DFT-HSE06 predicts that Ca3GeS4 (R3m) has a calculated bandgap energy of 1.54 eV.

r2SCAN, Reuss's bound at 300 K predicts that TiVRe2 (Fm-3m) has a Reuss bulk modulus KR at 300 K (r2SCAN) of 266 GPa.